Calculated properties

formula	symmetry	system	theory	remark	result
MoSc2Si2	P4/mbm, no. 127	-	PBEsol	-	elastic constant C33 170.3 GPa; elastic constant C44 105.4 GPa; Poisson's ratio (Hill average) 0.220; longitudinal speed of sound in a polycrystal 7.333 km/s; transverse speed of sound in a polycrystal 4.395 km/s; elastic Debye temperature 566.1 K
AlNiRuMg	F-43m, no. 216	neutral Mg-on-Ni antisite defect, 32-atom cell, from the pure elements	HSE06	doubtful: it includes the strain energy of another functional's geometry	defect formation energy 1.07 eV
ordered InP0.2As0.8 (100)	Imm2, no. 44	8.6 Å film	r2SCAN	-	ionization energy 5.20 eV
Ni3Pt4Co3Fe6	Cmmm, no. 65	Co-site Ag (next to 8 Fe and 4 Pt), 1 in 6	SevenNet-l3i5 (machine-learned potential)	-	substitution energy 0.35 eV
Co8ScMo3	P-1, no. 2	middle pair	r2SCAN+rVV10	-	density of states within about 0.4 eV of the Fermi level 0.980 states/eV per atom
Co2TiSi	-	(110)-oriented film, about 8 Å thick, with Fe for the outermost Co	PBEsol	-	mean distance to the nearest neighbour 2.368 Å; height between the outermost atoms 6.182 Å; distance from a replaced site to the nearest atom of the rest of the film 2.270 Å
ZnCu2IrSc4	R-3m, no. 166	-	r2SCAN	-	lattice constant a 4.599 Å; lattice constant c 22.59 Å; density 6.796 g/cm³; mean distance to the nearest neighbour 2.776 Å; shortest distance between two atoms 2.743 Å
WTiP2	P-3m1, no. 164	-	PBEsol	-	elastic constant C13 162.7 GPa; elastic constant C33 393.4 GPa; elastic constant C44 227.1 GPa; Poisson's ratio (Hill average) 0.225; longitudinal speed of sound in a polycrystal 6.649 km/s; transverse speed of sound in a polycrystal 3.961 km/s
SnSi5CGe5	Pmm2	neutral Si vacancy (site 2 of 5), 48-atom cell	HSEsol	-	density of states within about 0.4 eV of the Fermi level 0.138 states/eV per atom
RbScTe2	P63/mmc	(11-20) surface, 8.5 Å film	HSE06	-	electron affinity 2.56 eV
HgCd5Te6 (100)	C2, no. 5	20.7 Å film	HSE06	-	mean distance to the nearest neighbour 2.813 Å; distance between the film's outermost nuclei 19.02 Å; shortest distance between two atoms 2.777 Å
Fe2Si3	P-3m1, no. 164	neutral Si-on-Fe antisite defect, 30-atom cell	PBEsol	-	density of states within about 0.4 eV of the Fermi level 0.427 states/eV per atom
Ga2NAs	Pm, no. 6	N-site O (site 3 of 3), 1 in 6	HSE06	-	density of states within about 0.4 eV of the Fermi level 0.115 states/eV per atom
La6ZnIn5	Cmmm	(010) surface, 16.4 Å film	r2SCAN	doubtful: the cells may differ in a second way, such as a distortion that only some of them made, so their differences needn't come from the stated change	work function 3.00 eV
Sn2Cu (111)	Fm-3m, no. 225	11.1 Å film	PET-OMat-S (machine-learned potential)	-	surface energy 0.45 J/m2
CuAuBa2 (010)	Amm2, no. 38	9.1 Å film	PBEsol	doubtful	density of states within about 0.2 eV of the Fermi level 0.898 states/eV per atom